DFT results

We ran r2SCAN on oxygen trapped by the aluminum vacancy in V₂AlC (space group P6₃/mmc, #194) (O next to 2 Al and 2 V) and found that its shortest O-Al distance is 1.82 Å, its shortest O-V distance is 2.07 Å and its distance of O from the nearest ideal Al site (a vacated one) is 1.62 Å.